DFT results

clean (0001) facet of α-phase Al2O3, ordered monolayer of the sulfonic acid C18H38O3S (R-SO3H → RSO3* + H*, R = octadecyl, H* on a surface anion), grafting density 2.56 molecules/nm², 1 per simulation cell
functional: r2SCAN+rVV10 on rev-vdW-DF2 geometries
remark: not checked against measurements
grafting energy per molecule from the vapour onto the ungrafted surface (favourable when negative): -4.33 eV

uncoated Cu2O(111) substrate, ordered monolayer of the amine C4H11N (R-NH2 → RNH2*, R = butyl), grafting density 4.84 molecules/nm², 3 per simulation cell
functional: rev-vdW-DF2
remark: not checked against measurements; a non-stoichiometric surface may be more stable; not every molecule is bonded to the surface; includes a rearrangement of the surface
grafting energy per molecule from the vapour onto the ungrafted surface (favourable when negative): -1.54 eV
reaction energy per unit area relative to the uncoated surface and gas-phase molecules (negative = favorable): -7.5 eV/nm²